{"formula": "Si(100)-(2×1), with one H on each dimer atom", "case": "reaction Si-H* + Mo(NtBu)2(NMe2)2 → Si-NMe2* + MoH(NtBu)2(NMe2) (Mo(NtBu)2(NMe2)2 = bis(tert-butylimido)bis(dimethylamido)molybdenum), 2.36 nm² cell", "xc": "optB88-vdW//r2SCAN+rVV10", "remark": "not checked against measurements", "ΔE, separated reactants → adsorbed products [eV]": -0.61, "reaction energy from the separated reactants to the separated products [eV]": 0.04, "by-product desorption energy [eV]": 0.65}
{"formula": "bare W(110)", "case": "reaction [C6H6N]* + HfI4 → I* + [C6H6N]HfI3* at a full inhibitor layer of aniline (bound by aniline → C6H6N* + ½ H2; 2.7 per nm²), 1.48 nm² cell, gas at 10 Pa", "xc": "transition-state theory on rev-vdW-DF2//r2SCAN+rVV10", "remark": "not checked against measurements; from a constrained structure, not a true saddle; the product can fall back, so it assumes a further step that takes 1 s; the top may be a constrained point on the way into the layer; with estimated vibrations", "log10 of the net rate per site in s⁻¹ at 150 °C, ignoring competing reactions": 0.4, "log10 of the net rate per site in s⁻¹ at 250 °C, ignoring competing reactions": -2.4, "log10 of the net rate per site in s⁻¹ at 350 °C, ignoring competing reactions": -4.3}
{"formula": "OH-covered m-HfO₂(-111) (terminal hydroxyls: 2.3 nm⁻², bridging hydroxyls: 2.3 nm⁻²)", "case": "reaction O-H* + HfCp(NMe2)3 → O-Hf(C5H5)(NMe2)2* + HNMe2 (HfCp(NMe2)3 = (cyclopentadienyl)tris(dimethylamido)hafnium), 1.31 nm² of surface per supercell", "xc": "optB88-vdW//r2SCAN+rVV10", "remark": "not checked against measurements", "ΔE, separated reactants → adsorbed products [eV]": -1.72, "reaction energy from the separated reactants to the separated products [eV]": -0.94, "by-product desorption energy [eV]": 0.78}
{"formula": "OH-terminated amorphous SiO₂ (4.1 OH nm⁻²)", "case": "reaction O-H* + LaCp3 → O-La(C5H5)2* + CpH (LaCp3 = tris(cyclopentadienyl)lanthanum) at a full inhibitor layer of (dimethylamino)trimethylsilane (bound by SiMe3(NMe2) + H* → SiC3H9* + C2H7N; 2.8 per nm²), less one molecule per cell,, lateral cell area 1.45 nm², under 10 Pa of gas", "xc": "transition-state theory on r2SCAN+rVV10", "remark": "not checked against measurements; one patch of a glass that a learned potential made; the slab has a lower form; with estimated vibrations", "Arrhenius activation energy for reaction from the adsorbed state (250 °C) [eV]": 0.62, "log10 of the first-order pre-exponential factor for reaction of the adsorbed species in s⁻¹ at 250 °C": 11.5, "log10 of the forward rate constant from the adsorbed state (s⁻¹) at 250 °C": 5.5, "log10(k_−1/s⁻¹) for the reverse step at 250 °C": 8.6, "log10 of the reactive sticking coefficient at 250 °C": -3.4}
{"formula": "GaN(0001) with θ(OH) = 0.75 and θ(H₂O) = 0.25 per top-layer Ga atom", "case": "full inhibitor layer of aniline (bound by aniline + OH* → C6H6N* + H2O), surface cell area 1.05 nm², 2.9 molecules nm⁻²", "xc": "optB88-vdW//r2SCAN+rVV10", "remark": "r2SCAN+rVV10 missed its lab check on layers' densities and losses; sensitive to the site; some protons have moved; the slab has a lower form; this layer may not form", "mean energy of reaction per molecule [eV]": -0.04}
{"formula": "amorphous Si3N4 with 4.3 NH2 and 4.3 NH per nm²", "case": "reaction N-H* + Ru(EtCp)2 → N-Ru(EtCp)* + EtCpH (Ru(EtCp)2 = bis(ethylcyclopentadienyl)ruthenium) at a full inhibitor layer of phenol (bound by phenol → C6H5O* + H*; 1.7 per nm²), less one molecule per cell,, 1.16 nm² cell", "xc": "optB88-vdW//r2SCAN+rVV10", "remark": "not checked against measurements; its edge-sharing tetrahedra may be unusually reactive; one patch of a glass that a learned potential made; the slab has a lower form", "ΔE, separated reactants → adsorbed products [eV]": 0.27, "reaction energy from the separated reactants to the separated products [eV]": 1.82}
{"formula": "OH-terminated amorphous Al₂O₃ (7.2 OH nm⁻²)", "case": "reaction O-H* + InMe3 → O-InMe2* + CH4 (InMe3 = trimethylindium) at a full inhibitor layer of aniline (bound by aniline + OH* → C6H6N* + H2O; 4.5 per nm²), lateral cell area 1.11 nm², under 10 Pa of gas", "xc": "transition-state theory on HSE06-D3(BJ)//r2SCAN+rVV10", "remark": "not checked against measurements; one patch of a glass that a learned potential made; the slab has a lower form; with estimated vibrations", "Arrhenius activation energy for reaction from the adsorbed state (250 °C) [eV]": 1.49, "log10 of the forward rate constant from the adsorbed state (s⁻¹) at 250 °C": -5.3, "log10(k_−1/s⁻¹) for the reverse step at 250 °C": 3.2, "log10 of the reactive sticking coefficient at 250 °C": -17.6}
{"formula": "bare Ru(0001)", "case": "reaction Ru(tmm)(CO)3 → Ru(tmm)(CO)2* + CO* (Ru(tmm)(CO)3 = tricarbonyl(trimethylenemethane)ruthenium) at a full inhibitor layer of (dimethylamino)dimethyl(octyl)silane (bound by SiMe2(nOct)(NMe2) → SiC12H28N* + ½ H2; 1.9 per nm²), 1.57 nm² cell, gas at 10 Pa", "xc": "transition-state theory on optB88-vdW//r2SCAN+rVV10", "remark": "not checked against measurements; from a constrained structure, not a true saddle; the rate leaves out the wait in a deeper state, so may be far too fast; the top may be a constrained point on the way into the layer; with estimated vibrations", "log10 of the net rate per site in s⁻¹ at 150 °C, ignoring competing reactions": 4.2, "log10 of the net rate per site in s⁻¹ at 250 °C, ignoring competing reactions": 3.9, "log10 of the net rate per site in s⁻¹ at 350 °C, ignoring competing reactions": 3.2}
{"formula": "amorphous RuO₂ film on Ru(0001) bearing 3.8 OH/nm² (model of the native oxide on Ru)", "case": "reaction Ru(tmm)(CO)3 → Ru(tmm)(CO)2* + CO (Ru(tmm)(CO)3 = tricarbonyl(trimethylenemethane)ruthenium) at a full inhibitor layer of pyridine (bound by pyridine → pyridine*; 1.9 per nm²), 1.57 nm² of surface per supercell", "xc": "r2SCAN+rVV10", "remark": "not checked against measurements; from a constrained structure, not a true saddle; one patch of a glass that a learned potential made; the reference layer relaxed to a lower form; the true top may be higher", "ETS − E(separated reactants) [eV]": 0.41, "reaction barrier from the adsorbed state [eV]": 1.49, "inhibitor-induced shift in transition-state energy (inhibited minus uninhibited surface, each at its best site) [eV]": 0.09}
{"formula": "clean TiN(100) surface", "case": "reaction Ru(acac)2(CO)2 → Ru(acac)(CO)2* + acac* (Ru(acac)2(CO)2 = bis(acetylacetonato)dicarbonylruthenium), 1.78 nm² of surface per supercell", "xc": "rev-vdW-DF2//r2SCAN+rVV10", "remark": "not checked against measurements", "ΔE, separated reactants → adsorbed products [eV]": -3.51}
{"formula": "amorphous MoO3 with 4.1 OH per nm² (a model of molybdenum's native oxide)", "case": "MoO2Cl2 adsorbed on a full inhibitor layer of bis(dimethylamino)dimethylsilane (bound by SiMe2(NMe2)2 + H* → SiC4H12N* + C2H7N; 2.0 per nm²), less one molecule per cell,, 1.46 nm² cell, gas at 10 Pa", "xc": "transition-state theory on optB88-vdW//r2SCAN+rVV10", "remark": "not checked against measurements; one patch of a glass that a learned potential made; with estimated vibrations", "base-10 logarithm of the equilibrium fractional coverage of the intact adsorbate at 400 °C, without reactions": -7.0}
{"formula": "clean (111) surface of copper", "case": "reaction [C6H6N]* + AlCl3 → Cl* + [C6H6N]AlCl2 at a full inhibitor layer of aniline (bound by aniline → C6H6N* + ½ H2; 5.4 per nm²), less one molecule per cell,, lateral cell area 1.48 nm², under 10 Pa of gas", "xc": "transition-state theory on r2SCAN+rVV10", "remark": "not checked against measurements; a lower path may exist; with estimated vibrations", "log10 of the net rate per site in s⁻¹ at 150 °C, ignoring competing reactions": -1.0, "log10 of the net rate per site in s⁻¹ at 250 °C, ignoring competing reactions": -0.7, "log10 of the net rate per site in s⁻¹ at 350 °C, ignoring competing reactions": -0.5}
{"formula": "AlN(0001), with NH2 on three in four of the top Al atoms and NH3 on the rest, carrying the product of Mo(PhEt)2 → Mo(PhEt)* + PhEt", "case": "reaction Mo(PhEt)* + H2 → MoH(PhEt·H)*, 1.00 nm² cell", "xc": "r2SCAN+rVV10", "remark": "not checked against measurements; its electronic state is in doubt; the path runs on past a lower product; the polar slab has an unscreened field; the precursor's own reaction is doubtful; the reference surface relaxed to a lower form", "ΔE, separated reactants → adsorbed products [eV]": 0.62}
{"formula": "bare C54-TiSi2(001)", "case": "H2O adsorbed on a full inhibitor layer of acetylacetone (enol) (bound by Hacac → C5H7O2* + H*; 2.6 per nm²), 1.57 nm² cell", "xc": "r2SCAN+rVV10", "remark": "includes a rearrangement of the surface; the slab has a lower form", "nearest-neighbour distance from the molecule's O to surface Ti [angstrom]": 2.11, "nearest-neighbour distance from the molecule's H to surface O [angstrom]": 1.43, "maximum fractional increase in the molecule's O-H bond length upon adsorption [%]": 9, "net charge of the adsorbed molecule by Bader charge analysis [e]": -0.01}
{"formula": "4H-SiC(0001), with one OH on each top Si atom", "case": "reaction O-H* + Hf(MeCp)2Me(OMe) → O-Hf(MeCp)2(OMe)* + CH4 (Hf(MeCp)2Me(OMe) = methoxo(methyl)bis(methylcyclopentadienyl)hafnium), 0.98 nm² cell", "xc": "r2SCAN+rVV10", "remark": "not checked against measurements; on the hexagonally stacked one of this polytype's two terraces", "ΔE, separated reactants → adsorbed products [eV]": -1.21, "reaction energy from the separated reactants to the separated products [eV]": -1.02, "net reaction energy with reactants and products at infinite separation and the surface annealed [eV]": -1.56, "by-product desorption energy [eV]": 0.19}
{"formula": "Mo(110), with half a layer of O in threefold hollows (2×1)", "case": "tetrakis(dimethylamido)hafnium adsorbed on a full inhibitor layer of (dimethylamino)trimethylsilane (bound by SiMe3(NMe2) → SiC3H9* + C2H6N*; 1.1 per nm²), 1.82 nm² cell, gas at 10 Pa", "xc": "transition-state theory on optB88-vdW//r2SCAN+rVV10", "remark": "not checked against measurements; it binds more strongly between the inhibitors; rates may be too high at low temperature; with estimated vibrations", "base-10 logarithm of the equilibrium fractional coverage of the intact adsorbate at 250 °C, without reactions": -6.0}
{"formula": "bare buckled-dimer Ge(100)-p(2×2) vs a-SiO₂ (4.1 OH/nm²)", "case": "initial uptake of Si3H8 with no inhibitor, gas-phase precursor at a pressure of 10 Pa", "xc": "transition-state theory on optB88-vdW//r2SCAN+rVV10 (no better than guessing on published processes)", "remark": "r2SCAN+rVV10 missed its lab check on sticking probabilities; first steps on ideal surfaces, not a film's selectivity; one patch of a glass that a learned potential made; the slab has a lower form; this approach missed its lab check on selectivity", "log10 of the ratio of the uptake rate on bare Ge to that on SiO₂ at 400 °C": 5.7}
{"formula": "wurtzite ZnO(0001) surface hydroxylated with 5.6 OH/nm² at bridging sites", "case": "tetrakis(dimethylamido)hafnium adsorbed on a full inhibitor layer of (dimethylamino)trimethylsilane (bound by SiMe3(NMe2) + H* → SiC3H9* + C2H7N; 2.8 per nm²), 1.44 nm² of surface per supercell", "xc": "transition-state theory on optB88-vdW//r2SCAN+rVV10", "remark": "not checked against measurements; the polar slab has an unscreened field; with estimated vibrations", "base-10 logarithm of the rate constant for desorption of the intact molecule in s⁻¹ at 150 °C": 11.4, "base-10 logarithm of the rate constant for desorption of the intact molecule in s⁻¹ at 250 °C": 12.9}
{"formula": "amorphous Ta2O5 with 4.7 OH per nm², carrying the product of O-H* + Mo(NtBu)2(NMe2)2 → O-Mo(NtBu)2(NMe2)* + HNMe2", "case": "reaction Mo(NtBu)2(NMe2)* + H2 → MoH(NtBu)(NHtBu)(NMe2)*, 1.27 nm² cell", "xc": "r2SCAN+rVV10", "remark": "one patch of a glass that a learned potential made; the reference surface relaxed to a lower form; the slab has a lower form", "qB(reacting Mo, TS) from Bader charge analysis [e]": 2.30, "qB(reacting N, TS) from Bader charge analysis [e]": -1.11}
{"formula": "Co native oxide surface model: wurtzite CoO(0001), 5.7 OH/nm², all bridging", "case": "reaction Ru(tmm)(CO)3 → C7H5O3Ru* + H* (by C-H scission; Ru(tmm)(CO)3 = tricarbonyl(trimethylenemethane)ruthenium) at a full inhibitor layer of ethanol (bound by EtOH + OH* → C2H5O* + H2O; 5.7 per nm²), 1.40 nm² of surface per supercell", "xc": "optB88-vdW//r2SCAN+rVV10", "remark": "not checked against measurements; the inhibitors move aside, over an unknown barrier; this method nearly closes the oxide's gap", "ΔE, separated reactants → adsorbed products [eV]": 2.41}
{"formula": "clean (111) surface of rhodium", "case": "reaction Hf(NMe2)4 → C8H23HfN4* + H* (by C-H scission; Hf(NMe2)4 = tetrakis(dimethylamido)hafnium) at a full inhibitor layer of aniline (bound by aniline → C6H6N* + ½ H2; 3.0 per nm²), 0.99 nm² of surface per supercell", "xc": "optB88-vdW//r2SCAN+rVV10", "remark": "not checked against measurements; its electronic state is in doubt; r2SCAN+rVV10's magnetism here may be an artefact", "ETS − E(separated reactants) [eV]": -0.16, "reaction barrier from the adsorbed state [eV]": 1.17, "inhibitor-induced shift in transition-state energy (inhibited minus uninhibited surface, each at its best site) [eV]": 2.64}
{"formula": "amorphous TiO2 with 4.1 OH per nm², carrying the product of O-H* + Ru(acac)3 → O-Ru(acac)2* + Hacac", "case": "H2 adsorbed, 1.46 nm² of surface per supercell", "xc": "optB88-vdW//r2SCAN+rVV10", "remark": "not checked against measurements; one patch of a glass that a learned potential made; the precursor's own reaction is doubtful", "non-dissociative adsorption energy (negative if bound) [eV]": -0.13}